Calculated properties

Compound & System & Functional & In 5p share of the extra electron's orbital in the rearranged anion [%] & H 1s share of the extra electron's orbital in the rearranged anion [%] & Share of the extra electron's orbital in the rearranged anion that lies outside the free atoms' occupied shells [%] & Root-mean-square radius of the extra electron's orbital in the rearranged anion [Å] \\
\hline
gaseous [InH3]2 & name: indium trihydride dimer & ωB97M-V//ωB97X-D3(BJ) & 63 & 24 & 10 & 2.2 \\